{"compound": "antimony arsenide", "space_group": "R3m", "system": "sheared by +3% between the [11-20] and [0001] axes", "method": "r²SCAN+D3(BJ)", "electronic DOS in a window of about ±0.2 eV centered on the Fermi energy [states/eV per atom]": 0.067, "elastic strain energy [meV atom⁻¹]": 3.071, "stress in shear [GPa]": 1.291}
{"compound": "PdNi7", "space_group": "P2/m", "system": "+3% (001) biaxial strain, out-of-plane dimension fixed", "method": "LDA", "electronic DOS in a window of about ±0.2 eV centered on the Fermi energy [states/eV per atom]": 1.799, "DOS spin polarization near EF [%]": -80.29, "maximum atom-resolved spin moment [Bohr magnetons]": 0.673}
{"compound": "AuCuSn8", "space_group": "C222", "system": "-3.6% (100) biaxial strain, out-of-plane dimension fixed", "method": "PBE", "electronic DOS in a window of about ±0.2 eV centered on the Fermi energy [states/eV per atom]": 0.404, "elastic strain energy [meV atom⁻¹]": 29.78, "mean biaxial stress (tension positive) [GPa]": -5.647}
{"compound": "TaCoGe2Si2", "space_group": "R3m", "method": "PBEsol", "electronic DOS in a window of about ±0.2 eV centered on the Fermi energy [states/eV per atom]": 0.370}